First-principles data

In3P2O8 (#220)
functional: DFT (LDA)
remark: doubtful: it includes the strain energy of another functional's geometry
formation energy from the elements: -2.19 eV/atom

Nb4ZnSnC2 (#187), neutral Zn-on-Sn antisite, 32-atom supercell
functional: DFT-r2SCAN
DOS within ~0.4 eV of EF: 0.440 states/eV per atom

ZrPd2O6 (#162), Pd-site Ag, site fraction 1/6
functional: DFT-PBEsol
energy of substitution: 2.40 eV

Ca2MnBr6, Br-site S (next to 2 Ca and 1 Mn) in a sheet, site fraction 1/18
functional: HLE17
total spin moment ms of the cell: 14 μB
largest on-site spin moment: 4.610 μB